First-principles data

ScAsSe2Te (R3m) by PBE+D3(BJ) -> lowest optical-branch frequency at the BZ center (negative for an imaginary mode) 55.55 cm⁻¹
InTe, sheet by PBE -> lowest optical-branch frequency at the BZ center (negative for an imaginary mode) 25.56 cm⁻¹
KLaO2 (R-3m), +3.6% biaxial strain in the (10-10) plane by LDA -> lowest optical-branch frequency at the BZ center (negative for an imaginary mode) 71.81 cm⁻¹
CaLa2Ti (P-3m1) by PET-OMAD-S (machine-learned potential) -> lowest optical-branch frequency at the BZ center (negative for an imaginary mode) -42.59 cm⁻¹
Ba2ZrSnO6 (P4/mmm) by PBEsol -> lowest optical-branch frequency at the BZ center (negative for an imaginary mode) 87.11 cm⁻¹, average high-frequency dielectric constant 4.786
ZrSSe (P3m1), uniaxial [11-20] strain of -1.2% by GFN1-xTB (tight binding) (remark: doubtful: it relaxed to a cell whose proportions differ from the given one's by over 8%) -> lowest optical-branch frequency at the BZ center (negative for an imaginary mode) 123.6 cm⁻¹
ScInN2 (P4/mmm), uniaxial [001] strain of +3% by r2SCAN -> lowest optical-branch frequency at the BZ center (negative for an imaginary mode) 131.3 cm⁻¹
Zn2SeTe (P3m1), 4 GPa by Stillinger-Weber (force field) -> lowest optical-branch frequency at the BZ center (negative for an imaginary mode) 76.85 cm⁻¹
rock-salt AgCl (Fm-3m), +2% biaxial strain parallel to (001) by LDA -> lowest optical-branch frequency at the BZ center (negative for an imaginary mode) 101.2 cm⁻¹, average high-frequency dielectric constant 5.693, long-wavelength refractive index n∞ averaged over polarisation directions 2.386, birefringence Δn (ne − no) 0.067; vs observed: unstrained AgCl (Fm-3m): electronic permittivity = 4 (square of refractive index), refractive index = 2
Fe3NiB4 (Pmn21) by SevenNet-0 (machine-learned potential) -> lowest optical-branch frequency at the BZ center (negative for an imaginary mode) 97.28 cm⁻¹
BaCa2F6 (P-3m1) by PBEsol -> lowest optical-branch frequency at the BZ center (negative for an imaginary mode) 80.89 cm⁻¹
La4Y2O9 (R3), -1% biaxial strain in the (0001) plane by PBEsol -> lowest optical-branch frequency at the BZ center (negative for an imaginary mode) 89.83 cm⁻¹